DFT results

crystal; space group; functional; E_form [eV/atom]
MnTi3O8; P2/m, #10; r²SCAN+U; -2.92